First-principles data

| Formula | Space group | System | Functional | Remark | Calculated VBM–CBM gap [eV] | experiment |
|---|---|---|---|---|---|---|
| Ag1 Au1 | Pmma | (001) slab, film 5.0 angstroms in thickness | DFT-r2SCAN | - | 0.0 | - |
| H6 K1 Rh1 Sr1 | F-43m | (110) slab, film 5.4 angstroms in thickness | mBEEF | - | 3.9 | - |
| CaMgBi | I4/mmm | - | v2-sregTM | - | 0.0 | - |
| Bi1 I1 Se1 | Pnma | - | DFT-r2SCAN | - | 1.9 | band gap = 1.32 eV (SbSI type) |
| La2NiAl4Ge2 | I4/mmm | - | DFT-HSE06 | - | 0.0 | - |
| ordered Ga₀.₂₅Al₀.₇₅P₀.₅As₀.₅ | P3m1 | (11-20) slab, film 5.9 angstroms in thickness | DFT-r2SCAN | - | 1.4 | - |
| Mo9 Nb1 Ta2 | Immm | - | DFT (LDA) | - | 0.0 | - |
| Ca1 In2 Ni1 | Cmcm | (001) slab, film 11.3 angstroms in thickness | HSEsol | - | 0.0 | - |
| Au2 I4 Rb1 Tl1 | I222 | (010) slab, film 4.3 angstroms in thickness | DFT-HSE06 | - | 3.7 | - |
| C1 La6 N2 | P-1 | (001) slab, film 8.3 angstroms in thickness | DFT-HSE06 | - | 0.0 | - |
| ordered In₀.₅Ga₀.₅Sb | Pmn2₁ | (110) slab, film 8.7 angstroms in thickness | DFT-r2SCAN | - | 0.7 | bulk In0.5Ga0.5Sb (alloy, F-43m): band gap = 0.34 eV |
| ordered Hf₀.₅Ti₀.₅MnCu₄Ga₂ | I4/mmm | - | PBEsol+DMFT | - | 0.0 | - |
| Te2O3Cl2 | P-1 | - | HSE06+D3 | - | 3.9 | - |
| Cu1 Te1 Y2 | Cmcm | - | DFT-HSE06 | - | 0.0 | - |
| Ag4Zn2SnSiO8 | P1 | - | DFT-HSE06 | - | 1.7 | - |
| Ru6Pt | R-3m | - | r2SCAN-L | - | 0.0 | - |
| Mg2ZnN2 | C2/m | (100) surface, 9.3 Å film | HISS | - | 2.4 | - |
| S2 Zr1 | Cmc2₁ | - | HSE06+D3(BJ) | - | 1.8 | S2 Zr1 (P-3m1): band gap = 1.7 eV |
| As1 Na5 O4 Te1 | P4/nmm | - | HISS | - | 3.7 | - |
| C1 Cr1 Ga1 Ta1 | P-3m1 | (11-20) slab, film 4.5 angstroms in thickness | DFT-r2SCAN | - | 0.0 | - |
| MnAg3S4 | I-42m | (100) surface, 8.4 Å film | DFT-PBEsol | - | 0.0 | - |
| I1 Li2 O6 Y1 | R-3 | (11-20) slab, film 10.3 angstroms in thickness | HISS | - | 3.9 | - |
| O1 Sr1 Te1 Zn1 | P6₃mc | (11-20) slab, film 6.2 angstroms in thickness | HISS | - | 3.6 | - |
| Ba3IrO6 | C2/m | - | DFT-HSE06 | not the ground state | 1.7 | - |
| Ag5 Zr1 | C2/m | (110) slab, film 11.0 angstroms in thickness | optB88-vdW | - | 0.0 | - |
| Ca3 Ge6 Ni1 Pd2 Pt3 | F222 | - | DFT-HSE06 | - | 0.0 | - |
| Mg1 Se1 | P3₁21 | - | DFT-HSE06 | - | 2.6 | Mg1 Se1 (zinc blende, F-43m): band gap = 4.05 eV (300 K) |
| AuNbS3 | P21/m | sheet, 1 layer | r2SCAN+rVV10 | - | 0.4 | - |
| Cu4InSn2Bi | Pmm2 | - | DFT-HSE06 | - | 0.0 | - |
| Al4 Au1 Pd1 Y2 | Amm2 | (010) slab, film 10.9 angstroms in thickness | DFT-r2SCAN | - | 0.0 | - |
| Ba2 Bi2 In3 | - | (100)-oriented film, slab thickness of about 12 Å, indexed in the ordered cell, Bi atoms nearest the surface replaced with Pb | DFT-HSE06 | - | 0.0 | - |
| HfTi2Se | Cmcm | (110) surface, 9.9 Å film | DFT-PBEsol | - | 0.0 | - |